DFT results

- clean W(110), surface W atom (bonded to 10 W, and to N of the adsorbate; 0.1 Å above the adsorbate-free surface's top heavy atom; one of 2 alike) beside the adsorbed product of the step SiMe3(NMe2) → SiMe3* + NMe2*, coverage 0.88 per nm²: r2SCAN ΔSCF on r2SCAN+rVV10 geometries (remark: its lab check passed, but had no case like this; the product may have lower forms) core-level W 4f7/2 binding energy (from the Fermi level, calibrated to one measured line) 31.21 eV, core-level W 4f7/2 binding-energy shift (relative to the substrate's own line) -0.18 eV, initial-state part of the W 4f7/2 shift (relative to the substrate's own line) -0.03 eV, final-state (screening) part of the W 4f7/2 shift (relative to the substrate's own line) -0.15 eV
- gas-phase formation of TiCl<sub>3</sub>I and HCl from TiCl<sub>4</sub> and HI by protonolysis: transition-state theory with Eckart tunneling on CCSD(T)//ωB97X-D3(BJ) (remark: the same calculation in ωB97M-V missed its lab check on rates; its basis overbinds saddles with such heavy atoms, so the barrier is probably too low) log10 of the rate constant in cm³ molecule⁻¹ s⁻¹ (100 °C, high-pressure limit) -21.9, log10 of the rate constant in cm³ molecule⁻¹ s⁻¹ (200 °C, high-pressure limit) -19.9, log10 of the rate constant in cm³ molecule⁻¹ s⁻¹ (300 °C, high-pressure limit) -18.5, log10 of the rate constant in cm³ molecule⁻¹ s⁻¹ (400 °C, high-pressure limit) -17.5